DFT results

With a calculation of effective masses (r2SCAN on HSE06's structure, without spin-orbit coupling), we obtain for ThCdAsN (space group P4/nmm) a mean hole effective mass mh* of 0.33 mₑ, an electron DOS mass of 0.20 mₑ, an electron effective mass in the lightest direction of 0.20 mₑ, an electron effective mass in the heaviest direction of 0.26 mₑ, an energy separation to the next conduction band at the CBM of 0.19 eV and a valence-band DOS effective mass of 0.86 mₑ.